Calculated properties

Within r²SCAN+rVV10, As2 Ge1 Hf1 in R-3m is found to have an E_f of -0.5 eV/atom.